With BEEF-vdW, we obtain for the TiNiAl2 (11-20) surface (P3m1, #156) (8.4 Å film) a calculated band gap of 0.00 eV.
With HSE12, we obtain for a (001) slab of Pt6Cu5Sb (about 12 Å thick (on the ordered crystal's own axes), with Ag for the outermost Cu) a calculated band gap of 0.00 eV.
Calculations on Pb_Cr in Ca2CrTaO6 (C2/m, #12) (1 in 4) with r²SCAN+rVV10 (remark: not the ground state; doubtful: the moment doesn't fit the electron count, so bands are partly filled on this k-mesh) yield a net spin moment of the cell of 9.111 μB and a largest spin moment on one atom of 2.529 μB.
With hybrid DFT (HSE06), we obtain for Cu_Pd in SrPdPt2O6 (Cmmm, #65) (1 in 4) a calculated widest gap near the Fermi level of 1.580 eV, a calculated gap between filled and empty levels of 1.580 eV, a net spin moment of the cell of 1 μB and a largest spin moment on one atom of 0.687 μB.